Simulation summary

formula & space group & system & theory & out-of-plane strain ε$_⊥$ for the (001) orientation [%] \\
\hline
PdPtAgGa & I4/mmm & -2% biaxial strain in the (001) plane & DFT-r2SCAN & 2.855 \\
GaInN$_2$ & I$\bar{4}$2d, #122 & under biaxial strain of -0.5% in the (001) plane & DFT-r2SCAN & 0.638 \\
TaNbCo2Si2 & P-4m2 & +1.5% biaxial strain in the (001) plane & DFT-r2SCAN & -1.008 \\
MoNbTaW & I4/mmm, #139 & under biaxial strain of -0.5% in the (001) plane & DFT-r2SCAN & 0.448 \\
BIn$_2$P$_3$ & I$\bar{4}$m2, #119 & under biaxial strain of -1.5% in the (001) plane & DFT-r2SCAN & 1.128 \\
CaS$_2$Sr & P4/mmm, #123 & under biaxial strain of +3% in the (001) plane & DFT-r2SCAN & -0.943 \\
PdTa & P4/nmm, #129 & under biaxial strain of +1.5% in the (001) plane & DFT-r2SCAN & -1.614 \\
infinite-layer LaNiO$_2$ & - & under biaxial strain of -0.8% in the (001) plane & DFT-PBEsol & 0.557 \\
AcCuOTe & P4/nmm, #129 & under biaxial strain of +2% in the (001) plane & DFT-r2SCAN & -2.502 \\
L10 PtV & - & under biaxial strain of -1% in the (001) plane & DFT-r2SCAN & 0.695 \\
AlHg$_3$La & I4mm, #107 & under biaxial strain of +0.5% in the (001) plane & DFT-r2SCAN & -0.547 \\
scheelite O$_4$ScV & - & under biaxial strain of -1.5% in the (001) plane & DFT-r2SCAN & 1.487 \\
MoSi2-type AlAu$_2$ & - & under biaxial strain of -0.5% in the (001) plane & DFT-r2SCAN & 0.599 \\
Nb4N5 & I4/m & +0.8% biaxial strain in the (001) plane & DFT-r2SCAN & -0.370 \\
Ga2BAs3 & I-4m2 & +3% biaxial strain in the (001) plane & DFT-r2SCAN & -2.148 \\
As$_3$Cs$_2$Mg$_4$Na$_2$Sb & I4mm, #107 & under biaxial strain of -3.6% in the (001) plane & DFT-r2SCAN & 2.679 \\
CdS$_3$Zn$_2$ & I$\bar{4}$m2, #119 & under biaxial strain of -1.5% in the (001) plane & DFT-r2SCAN & 1.870 \\
Cl$_2$CuK & I$\bar{4}$2d, #122 & under biaxial strain of -1.5% in the (001) plane & DFT-r2SCAN & 2.667 \\
LaO$_4$Ta & I4$_1$/a, #88 & under biaxial strain of +3.6% in the (001) plane & DFT-HSE06 & -2.760 \\
NbO$_{10}$P$_2$Sb & P4mm, #99 & under biaxial strain of +0.8% in the (001) plane & DFT-r2SCAN & -0.378 \\
CuAgHgSnS4 & I-4 & +0.75% biaxial strain in the (001) plane & DFT-r2SCAN & -1.111 \\
BaO$_3$Zr & I4/mcm, #140 & under biaxial strain of -1.5% in the (001) plane & DFT-PBEsol & 0.942 \\
Ba$_2$FInO$_3$ & P4/nmm, #129 & under biaxial strain of +2% in the (001) plane & DFT-r2SCAN & -1.848 \\
MnO$_6$SnSr$_2$ & I4/m, #87 & under biaxial strain of +2.4% in the (001) plane & DFT-HSE06 & -1.559 \\
CGe$_4$Sn & I$\bar{4}$m2, #119 & under biaxial strain of +0.75% in the (001) plane & DFT-r2SCAN & -0.584 \\
HgS$_5$Zn$_4$ & I$\bar{4}$, #82 & under biaxial strain of +0.8% in the (001) plane & DFT-r2SCAN & -1.009 \\
CdMgTe$_2$ & P$\bar{4}$m2, #115 & under biaxial strain of -1.5% in the (001) plane & DFT-r2SCAN & 2.008 \\
Ag$_2$GeHgTe$_4$ & I$\bar{4}$, #82 & under biaxial strain of -1.5% in the (001) plane & DFT-r2SCAN & 2.109 \\
At$_2$CsFr & P4/mmm, #123 & under biaxial strain of +0.8% in the (001) plane & DFT-r2SCAN & -0.426 \\
Al$_3$GaN$_4$ & P$\bar{4}$m2, #115 & under biaxial strain of -2.4% in the (001) plane & DFT-r2SCAN & 2.476 \\
Al3PSb2 & I-4m2 & -4.5% biaxial strain in the (001) plane & DFT-r2SCAN & 4.190 \\
Ag$_2$GeLaSi & I4mm, #107 & under biaxial strain of +1.2% in the (001) plane & DFT-r2SCAN & -1.052 \\